| Formula | Symmetry | Functional | Energy of formation [eV/atom] |
|---|---|---|---|
| Mg8Au2Sn | Cm, #8 | DFT (r2SCAN) | -0.31 |
| C12H9ClN4OS | P-1 | r2SCAN+rVV10 | -0.08 |
| Mg5MnI12 | C2/m, #12 | r2SCAN+U+rVV10 | -1.16 |
| Tl3Ho3PaS8 | R-3m, #166 | r2SCAN+rVV10 | -1.75 |
| Ca4O3F2 | C2/m, #12 | DFT (r2SCAN) | -3.48 |
| SrPt2Ga2 | P4/nmm | DFT (r2SCAN) | -0.94 |
| KPaCl6 | C2/m, #12 | r2SCAN+rVV10 | -2.24 |
| Li3MnCr2Se6 | C2/m, #12 | DFT (r2SCAN) | -1.06 |